First-principles data

byströmite (magnesium antimonate), (100) facet, 4.7 Å thick film by PET-OMat-S (machine-learned potential) -> surface energy σ 1.14 J/m^2
cotunnite-type barium dihydride, (010) facet, 8.2 Å thick film by optB88-vdW (remark: doubtful: it includes the strain energy of another functional's geometry) -> surface energy σ 0.64 J/m^2
Cu$_4$Al$_3$ (C2/m), (100) facet, 8.4 Å thick film by PET-OMAD-S (machine-learned potential) -> surface energy σ 1.60 J/m^2
fcc lanthanum metal (Fm$\bar{3}$m), (001) facet, 12.8 Å thick film by PET-OMat-S (machine-learned potential) -> surface energy σ 0.59 J/m^2
hexagonal molybdenum monophosphide, (11$\bar{2}$0) facet, 4.8 Å thick film by MACE-MPA-0 (machine-learned potential) -> surface energy σ 2.29 J/m^2
L12 Zr$_3$Al, (111) facet, 5.1 Å thick film by PBE -> surface energy σ 1.67 J/m^2
lithium metagermanate (Li$_2$GeO$_3$) (Cmc2$_1$), (100) facet, 4.8 Å thick film by PBEsol -> surface energy σ 0.60 J/m^2
magnesium monoxide (MgO), (110) facet, 6.0 Å thick film by MS2 (remark: doubtful: it includes the strain energy of another functional's geometry) -> surface energy σ 2.34 J/m^2; vs observed: MgO (Fm-3m): mean surface energy 1 J/m² (298 K)
CdSe (Fm-3m), (110) surface, 8.0 Å film by r²SCAN -> surface energy σ 0.54 J/m^2
CdO (Fm-3m), (110) surface, 15.2 Å film by SevenNet-l3i5 (machine-learned potential) -> surface energy σ 1.14 J/m^2; vs observed: CdO (Fm-3m): mean surface energy 0.5 J/m² (rough surface enthalpy from heat of dissolution of powder, heat of solution calorimetry)
RbBiO2 (C2/c), (001) surface, 7.6 Å film by PBEsol (remark: doubtful: it includes the strain energy of another functional's geometry) -> surface energy σ 0.38 J/m^2
Ra (Im-3m), (110) surface, 14.3 Å film by PET-MAD-S 1.6 (machine-learned potential) -> surface energy σ 0.23 J/m^2
CoPt2Ni (Pmmm), (110) surface, 6.4 Å film by PBE (remark: doubtful: it includes the strain energy of another functional's geometry) -> surface energy σ 1.64 J/m^2
rutile hafnium(IV) oxide, (001) facet, 14.6 Å thick film by vdW-DF-C09 (remark: doubtful: it includes the strain energy of another functional's geometry) -> surface energy σ 2.22 J/m^2
cubic scandium(III) nitride, (001) facet, 13.4 Å thick film by SevenNet-0 (machine-learned potential) -> surface energy σ 1.11 J/m^2
FeCoSi$_4$ (R$\bar{3}$m), (11$\bar{2}$0) facet, 7.6 Å thick film by SevenNet-l3i5 (machine-learned potential) -> surface energy σ 1.71 J/m^2
Cs3BrI2 (Cmmm), (100) surface, 9.4 Å film by MACE-MPA-0+D3(BJ) (machine-learned potential) -> surface energy σ 0.24 J/m^2
WSiC$_2$ (P3m1), (11$\bar{2}$0) facet, 6.2 Å thick film by PBE (remark: doubtful: it includes the strain energy of another functional's geometry) -> surface energy σ 1.96 J/m^2
BaAg$_2$Ga (R$\bar{3}$m), (11$\bar{2}$0) facet, 6.9 Å thick film by PBEsol -> surface energy σ 0.73 J/m^2
Ag$_2$Cu$_3$Cl$_4$Br (R3m), (11$\bar{2}$0) facet, 7.9 Å thick film by PBE -> surface energy σ -0.04 J/m^2
sodium yttrium sulfide (NaYS$_2$) (R$\bar{3}$m), (11$\bar{2}$0) facet, 7.9 Å thick film by PBE (remark: doubtful: it includes the strain energy of another functional's geometry) -> surface energy σ 0.78 J/m^2
Cd2HgS2Te (P3m1), (11-20) surface, 8.6 Å film by Stillinger-Weber (force field) -> surface energy σ 0.65 J/m^2
low cristobalite (silicon(IV) oxide), (100) facet, 10.1 Å thick film by Vashishta (force field) -> surface energy σ 0.30 J/m^2; vs observed: SiO2 (amorphous): mean surface energy 0.26 J/m² (siloxane (Si-O-Si) surface)
SrHg (Pm$\bar{3}$m), (110) facet, 8.5 Å thick film by PBE -> surface energy σ 0.51 J/m^2